- amorphous phase of InGaZnO4 (3 K/ps quench), Zn atom (bonded to 4 O at 1.95 to 2.08 Å), quenched structure 8, no defects: LAK on r2SCAN geometries (remark: such values missed their lab check; a learned potential made the glass) zinc-67 quadrupolar coupling C_Q -16.0 MHz
- amorphous In-Zn oxide (In:Zn = 1:2), Zn atom (bonded to 3 O; to 4 O without the defect; 2.56 Å from the defect) at an O vacancy (charge 0; the missing O was bonded to 1 In and 3 Zn; nearest metals In at 1.9 Å, Zn at 2.0 Å, Zn at 2.5 Å, Zn at 2.6 Å and Zn at 3.3 Å): DFT (r2SCAN) (remark: such values missed their lab check; a learned potential made the glass; the structure isn't a minimum in HSE06; includes a lasting rearrangement of the glass) zinc-67 quadrupolar coupling C_Q 55.7 MHz, electric field gradient asymmetry parameter 0.01
- amorphous oxide with a metal composition of In:Ga:Zn = 2:1:1, Zn atom (bonded to 4 O; 2.53 Å from the defect) at interstitial H (charge -1; as a hydroxyl; nearest metals In at 2.5 Å, Zn at 2.5 Å, In at 2.6 Å, In at 2.6 Å and Zn at 2.7 Å): LAK on r2SCAN geometries (remark: such values missed their lab check; a learned potential made the glass; metals trap two of the electrons, and in HSE06 such forms are almost never as stable as charge +1) zinc-67 quadrupolar coupling C_Q 22.4 MHz
- amorphous oxide with a metal composition of In:Ga:Zn = 1:1:2, Zn atom (bonded to 5 O at 1.94 to 2.44 Å), quenched structure 5, no defects: LAK on r2SCAN geometries (remark: such values missed their lab check; a learned potential made the glass) zinc-67 quadrupolar coupling C_Q 22.8 MHz
- amorphous In-Ga-Zn oxide (In:Ga:Zn = 1:3:2), Zn atom (bonded to 4 O; 3.48 Å from the defect) (the higher in coupling of 2 such) at an O vacancy (charge 0; the missing O was bonded to 3 Ga; nearest metals Ga at 1.4 Å, Ga at 1.7 Å, Ga at 1.9 Å, Zn at 3.5 Å and Zn at 3.5 Å): HSE06 on r2SCAN geometries (remark: such values missed their lab check; a learned potential made the glass) zinc-67 quadrupolar coupling C_Q 17.5 MHz
- non-crystalline In-Zn oxide of metal composition In:Zn = 5:1, Zn atom (bonded to 4 O at 1.92 to 2.05 Å), quenched structure 1, no defects: LAK on r2SCAN geometries (remark: such values missed their lab check; a learned potential made the glass) zinc-67 quadrupolar coupling C_Q 20.2 MHz
- non-crystalline Ga-Zn oxide of metal composition Ga:Zn = 1:5, Zn atom (bonded to 3 O; to 4 O without the defect; 3.90 Å from the defect) at an O vacancy holding two H (charge 0; as two H on metals; the missing O was bonded to 2 Ga and 1 Zn; nearest metals Ga at 1.7 Å, Zn at 1.9 Å, Ga at 2.9 Å, Zn at 3.4 Å and Zn at 3.6 Å): HSE06 on r2SCAN geometries (remark: such values missed their lab check; a learned potential made the glass; includes a lasting rearrangement of the glass) zinc-67 quadrupolar coupling C_Q 48.6 MHz
- amorphous oxide with a metal composition of In:Ga:Zn = 2:2:1, Zn atom (bonded to 6 O at 1.99 to 2.37 Å), quenched structure 3, no defects: LAK on r2SCAN geometries (remark: such values missed their lab check; a learned potential made the glass) zinc-67 quadrupolar coupling C_Q 19.4 MHz
- non-crystalline In-Zn oxide of metal composition In:Zn = 1:5, Zn atom (bonded to 3 O; to 4 O without the defect; 1.71 Å from the defect) at an O vacancy (charge 0; the missing O was bonded to 1 In and 3 Zn; nearest metals Zn at 1.6 Å, Zn at 1.7 Å, In at 2.2 Å, Zn at 2.6 Å and Zn at 3.1 Å): HSE06 on r2SCAN geometries (remark: such values missed their lab check; a learned potential made the glass) zinc-67 quadrupolar coupling C_Q -21.1 MHz
- amorphous oxide with a metal composition of In:Ga:Zn = 2:3:1, Zn atom (bonded to 4 O; 3.73 Å from the defect) at interstitial H (charge -1; as a hydroxyl; nearest metals Ga at 2.3 Å, Ga at 2.4 Å, Ga at 2.5 Å, In at 2.5 Å and In at 2.8 Å): LAK on r2SCAN geometries (remark: such values missed their lab check; a learned potential made the glass; it may ionize in a larger cell; metals trap two of the electrons, and in HSE06 such forms are almost never as stable as charge +1) zinc-67 quadrupolar coupling C_Q -23.8 MHz
- non-crystalline Ga-Zn oxide of metal composition Ga:Zn = 2:1, Zn atom (bonded to 4 O; 2.73 Å from the defect) at interstitial H (charge -1; as a hydroxyl; nearest metals Zn at 2.6 Å, Zn at 2.6 Å, Zn at 2.6 Å, Zn at 2.7 Å and Zn at 2.7 Å): LAK on r2SCAN geometries (remark: such values missed their lab check; a learned potential made the glass; metals trap two of the electrons, and in HSE06 such forms are almost never as stable as charge +1; includes a lasting rearrangement of the glass) zinc-67 quadrupolar coupling C_Q 30.8 MHz
- amorphous Ga-Zn oxide (Ga:Zn = 1:2), Zn atom (bonded to 4 O; 3.99 Å from the defect) at an O vacancy (charge 0; the missing O was bonded to 4 Zn; nearest metals Zn at 1.5 Å, Zn at 1.5 Å, Zn at 1.8 Å, Ga at 2.9 Å and Zn at 3.0 Å): HSE06 on r2SCAN geometries (remark: such values missed their lab check; a learned potential made the glass) zinc-67 quadrupolar coupling C_Q -15.6 MHz